Calculated properties

hybrid DFT (HSE06) predicts that Ge2P2S6 (space group Pc) has a calculated smallest direct gap of 2.95 eV and a calculated E_g^SOC of 2.88 eV. r2SCAN+U+rVV10 shifted to the HSE06 gap gives Na2Mn2(C2O4)(SO3)2·2H2O (space group C2/c) a long-wavelength limit of the optical refractive index n_∞ of 1.63, an optical dielectric constant of 2.66, an optical constant n at 589 nm of 1.65, an optical anisotropy Δn in the long-wavelength limit of 0.084, an optical anisotropy Δn (589 nm) of 0.091 and a constringence of 46. DFT (r2SCAN) predicts that the calcium bismuth oxide CaBi2O4 (space group Imma) has a ΔE_f of -1.76 eV/atom. DFT (r2SCAN) gives the terbium iron gallium sulfide Tb3FeGaS7 (space group P6_3) a ΔE_f of -1.77 eV/atom.